Q: What does r²SCAN+rVV10 give for polar orthorhombic (Pca21) HfO2 with Mg on 3.12% of the cation sites and W on 3.12% of the cation sites (zero stress, single Hf30MgWO64 SQS, homogeneous polarization switching via the tetragonal phase) (remark: the tetragonal structure is no minimum here, so the path may pass by others)?
A: The transition-state cell volume normalized per cation site is 33.08 Å3 and the calculated E_gap (at the transition state) is 3.05 eV.

Q: What does LAK on r²SCAN geometries give for an O atom (bonded to 2 In and 1 Ga; 3.99 Å from the defect) at interstitial H (charge -1; as H on metal; nearest metals Ga at 1.5 Å, In at 2.3 Å, Ga at 2.3 Å, Ga at 3.5 Å and Ga at 3.5 Å) in amorphous indium gallium oxide with an atomic In:Ga ratio of 1:5 (remark: such values missed their lab check; a learned potential made the glass; usually not the lowest form at this charge; includes a lasting rearrangement of the glass)?
A: The NQCC C_Q for ¹⁷O is 3.73 MHz.

Task: estimate the r²SCAN result for InGaZnO4 (R3m) with Te on 11.1% of the Ga sites (1.4×10²¹ cm⁻³) (crystal with Ga and Zn in separate layers, periodic array of neutral dopants, at the undoped r2SCAN lattice, site symmetry m, no spin-orbit coupling) (remark: not checked against measurements; another form is close in energy, and other methods may prefer it).
Answer: mean energy of the minority-spin Te p level in the conduction band (above the valence band edge) 2.66 eV, bottom of the minority-spin Te p level in the conduction band (above the valence band edge) 2.56 eV, top of the minority-spin Te p level in the conduction band (above the valence band edge) 2.71 eV, filling of the minority-spin Te p level in the conduction band 0.0 % and share on Te of the minority-spin Te p level in the conduction band 49 %

Task: estimate the LAK ΔSCF on r²SCAN geometries result for a Ga atom (with a share of the trapped electrons; neighbours O at 1.85, 1.88 and 1.95 Å; nearest metal Zn at 2.50 Å; 1.69 Å from the defect) at an O vacancy with one H 2.2 Å away (charge -1; as H on metal; the missing O was bonded to 1 Ga and 2 Zn; the metals nearest to the vacant site are Zn at 1.6 Å, Ga at 1.7 Å, Zn at 1.7 Å, Zn at 2.7 Å and Zn at 3.3 Å) in InGaZnO4 in the amorphous phase (remark: not checked against measurements; a learned potential made the glass; it may ionize in a larger cell; metals trap two of the electrons, and in HSE06 such forms are almost never as stable as charge +1; without the cell's charged background, about 0.2 eV higher per unit of positive charge).
Answer: ΔE_B(Ga 2p) with respect to the pristine-film Ga average -0.84 eV

Task: estimate the r²SCAN+rVV10 result for a free-standing (101)-cut membrane of rutile-structured GeO2 (P42/mnm) comprising 6 cationic layers (relaxed in-plane lattice parameters, as-cut surface areas, clean surfaces) (remark: not checked against measurements).
Answer: mean d(M–O_2c) at the surface 1.80 Å, mean net Bader charge of surface O coordinated to 2 metal atoms -1.20 e, mean d(M–O_3c) at the surface 1.96 Å and mean net Bader charge of surface O coordinated to 3 metal atoms -1.25 e

Task: estimate the RPBE result for W5Si3 (space group I4/mcm) (W5Si3-type structure, in shear on (110) along [1-11], other stresses relaxed).
Answer: τ_true at shear strain γ = 21% 16.5 GPa, τ_true at shear strain γ = 21.9% 16.6 GPa, τ_true at shear strain γ = 22.3% 16.6 GPa and τ_true at shear strain γ = 22.8% 11.8 GPa

Task: estimate the HSE06 result for Ba on Hf's site next to Ta on Hf's site in monoclinic HfO2 (space group P21/c) (net spin 0 μB at charge +1 and 1 μB at charge 0) (remark: one charge is never the lowest (negative U); the host also self-traps holes; such energies were too low in their lab check).
Answer: vertical absorption energy for exciting a valence band electron to the defect at charge +1 5.48 eV

Q: What does r²SCAN on HSE06 geometries give for the oxygen–hydrogen complex (O_P–H_i) in zinc-blende gallium phosphide (space group F-43m) (charge +1, spin 1/2, about Cs symmetry, nucleus: O with 1 H at 0.99 Å and 2 Ga at 2.03 to 2.04 Å, part of the defect, 3.17 Å from the atom with the most spin) (remark: this charge is never the stable one; in a test radical the isotropic part was over 25% off the all-electron value)?
A: The a_iso(¹⁷O) is -120 MHz and the anisotropic part b of the ¹⁷O hyperfine interaction (A∥ = a_iso + 2b) is -11.7 MHz.

Task: estimate the HSE06 result for the oxygen–sulfur complex (O_N–S_N) in wurtzite aluminum nitride (space group P6_3mc) (charge +1, spin 1/2, about C1 symmetry, nucleus: Al with 2 N at 1.86 to 1.87 Å, 1 O at 1.97 Å and 1 S at 2.28 Å, with the most spin) (remark: this charge is never the stable one; the isotropic part lacks core polarization).
Answer: smallest-magnitude principal component of A(²⁷Al) 381 MHz, aluminum-27 A-tensor principal value ranked second by magnitude 382 MHz and largest-magnitude principal component of A(²⁷Al) 473 MHz

Q: What does r²SCAN+rVV10 give for one V atom on free-standing monolayer 1H-MoSe2 with one Mo vacancy (at its deepest site)?
A: The d_⊥ from the sheet mid-plane is 0.00 Å, the Bader charge of V is 1.33 e, the Hirshfeld moment on V is 0.40 Bohr magnetons, the total magnetic moment is 1 Bohr magnetons, the minimum V–Se distance is 2.46 Å and the minimum V–Mo distance is 3.26 Å.

Q: What does r²SCAN give for polar orthorhombic (Pca21) HfO2 with Ti on 12.5% of the cation sites (biaxially strained (-2%) (001) film, single Hf28Ti4O64 SQS, coherent polarization reversal through the tetragonal structure) (remark: not checked against measurements; the tetragonal structure is distorted)?
A: The energy barrier to polarisation reversal, ΔE_b is 91.2 meV per formula unit, the E_reversed − E_initial (dopants fixed in place) is 2.1 meV per formula unit and the spontaneous polarisation along c, taken as half the switched charge is 60.5 μC/cm².

Q: What does DD-PBE0 on HSE06 geometries give for Fe on Ga's site next to Sc on Ga's site in wurtzite GaN (space group P63mc) (charge +1, spin 2, about C1 symmetry, nucleus: Sc with 4 N at 2.04 to 2.13 Å, part of the defect, 3.2 Å from the atom with the most spin) (remark: transition-metal guests' couplings missed their lab check)?
A: The isotropic ⁴⁵Sc hyperfine coupling constant A_iso is 3.02 MHz and the (A_∥ − a_iso)/2 for the ⁴⁵Sc nucleus is 0.69 MHz.

Q: What does binary-encounter-Bethe (BEB) theory on G0W0 levels//ωB97X-D3(BJ) give for gaseous SiHMe(OEt)2 (name: diethoxy(methyl)silane (DEMS)) (remark: not checked against measurements)?
A: The peak position of the electron-impact ionization cross section is 77 eV.

Q: What does r²SCAN on a learned potential's geometries give for one nitrogen atom introduced into the amorphous Ta75Si25 structure (averaged over structural models) (remark: a learned potential made the glass; too high, as those sites weren't relaxed in DFT)?
A: The median ΔE of the other sites relative to the lowest-energy site is 2.31 eV.

Q: What does r²SCAN+rVV10 with HSE06 band edges give for interstitial nickel in rhombohedral bismuth telluride (space group R-3m) (μ_i = μ_i(pure element) for every species) (remark: a lower state may be missing; not checked against measurements)?
A: The E_form (E_F at midgap) is 0.89 eV and the thermodynamically stable charge state at E_F = E_VBM + E_g/2 is 1 e.

Task: estimate the RPBE//r²SCAN+rVV10 result for the reaction In(dmae)2* + F* → In vacancy + InF(dmae)2(g) (dmae = 2-dimethylaminoethoxide) at a top In atom (originally bonded to 3 O and 3 F) on fluorinated bixbyite In2O3(111), with 3.4 F per nm² (1.78 nm² cell) (remark: not checked against measurements; a state may be metastable; crowded by its periodic images).
Answer: etch product desorption energy 1.71 eV

Q: What does HSE06 give for the copper–sulfur complex (Cu_Zn–S_O) in wurtzite zinc oxide (charge +2, spin 1/2, about C1 symmetry, nucleus: Cu with 2 O at 1.82 Å, 1 S at 2.18 Å and 2 Zn at 2.59 to 2.72 Å, part of the defect and with the most spin)?
A: The local spin population from Voronoi analysis is 0.565 electrons, the s-projected spin magnetization within the atom's PAW sphere is 0.007 electrons, the p-orbital spin population in the atom's PAW sphere is 0.009 electrons and the d-orbital spin population in the atom's PAW sphere is 0.541 electrons.

Q: What does r²SCAN give for interstitial H near the interface of SiO2 on Si(001) under 1.5% biaxial tension (1.2 Å into the amorphous SiO2 from interface 1, bonded to 1 Si at charge +1, bonded to 1 H at charge -1) (remark: one site in one model; one charge is only metastable; includes a wider rearrangement of the stack; its rebonding leaves an atom further out short of a bond; the H stays a proton, with its electrons on the stack's own atoms; the same calculation in HSE06 missed its lab check)?
A: The thermodynamic transition level ε(+1/0) relative to the Si valence band maximum is 1.03 eV.

Q: What does r²SCAN+rVV10 give for the band of the bend of OH bonded to Si (mixed with the motion of the slab's own bonds; the higher in wavenumber of 2 such; one mode per cell) at the reacting site before the step O-H* + Si2Cl6 → O-Si(SiCl3)Cl2* + HCl (SiCl3 = trichlorosilyl) on amorphous SiO2 with 4.1 OH/nm² (supercell cross-section 1.5 nm²) (remark: such values missed their lab check in r2SCAN+rVV10; one small patch, and a learned potential made the glass; less sure, as it couples to atoms that were held)?
A: The harmonic wavenumber is 868 cm-1.

Q: What does harmonic transition-state theory on RPBE//rev-vdW-DF2 give for the reaction HfCp2(NH)* → HfCp(NH)* + (Cp)* on Hf/N-terminated HfN(100) (remark: an adsorbate's ring lies on the surface, and has nearly left its metal)?
A: The lg(k_fwd/s⁻¹) at 200 °C is 13.0, the lg(k_fwd/s⁻¹) at 300 °C is 13.1 and the lg(k_fwd/s⁻¹) at 400 °C is 13.1.

Q: What does r²SCAN give for an O atom (bonded to 3 In and 1 Zn; 3.11 Å from the defect) at interstitial H (charge -1; as H on metal; nearest metals Zn at 1.6 Å, Zn at 2.4 Å, In at 2.7 Å, In at 3.3 Å and In at 3.4 Å) in amorphous indium zinc oxide with an atomic In:Zn ratio of 2:1 (remark: such values missed their lab check; a learned potential made the glass; usually not the lowest form at this charge)?
A: The NQCC C_Q for ¹⁷O is 2.78 MHz and the electric field gradient asymmetry parameter is 0.21.

Task: estimate the r²SCAN+rVV10 result for a shorted capacitor of polar (Pca21) Hf0.5Zr0.5O2 (001) between Ti-ended TiN(111) electrodes (8 cation planes thick, ordered alloy, rock-salt TiN strained to fit the film, abrupt single-domain model, polarization counted from cubic fluorite, with 1/2 O removed and 1/2 N added for each outermost cation at its top interface, polarized toward the top interface) (remark: not checked against measurements; the film became distorted at an interface; the reference film became distorted at an interface; includes any change in the interface's reconstruction).
Answer: energy change from the stoichiometric interface (relative to O2 and N2 at 0 K, uncorrected) 1.78 eV per O replaced

Q: What does r²SCAN give for an O atom (neighbours Ga at 1.82 Å (which has 4 O), In at 2.21 Å (7 O), In at 2.22 Å (5 O); 2.97 Å from the defect) at an O vacancy (charge 0; the missing O was bonded to 1 In and 2 Ga; nearest metals In at 1.7 Å, Ga at 1.8 Å, Ga at 2.8 Å, Ga at 3.1 Å and In at 3.3 Å) in amorphous indium gallium oxide with an atomic In:Ga ratio of 1:2 (remark: such values missed their lab check; a learned potential made the glass; includes a lasting rearrangement of the glass)?
A: The NQCC C_Q for ¹⁷O is 2.80 MHz and the electric field gradient asymmetry parameter is 0.43.

Q: What does r²SCAN give for an O atom (bonded to 1 In and 2 Ga; 2.86 Å from the defect) at interstitial H (charge -1; as H on metal; nearest metals Ga at 1.6 Å, Zn at 2.6 Å, Ga at 2.8 Å, Zn at 2.9 Å and In at 3.0 Å) in amorphous oxide with a metal composition of In:Ga:Zn = 1:2:1 (remark: not checked against measurements; a learned potential made the glass; usually not the lowest form at this charge; includes a lasting rearrangement of the glass; without the cell's charged background, about 0.2 eV higher per unit of positive charge; with the core hole its sign may differ)?
A: The ΔE_B(O 1s, initial state) with respect to the pristine-film O average is -0.18 eV and the initial-state O 1s core-level shift (CLS) from the same atom's binding energy in the pristine structure is -0.10 eV.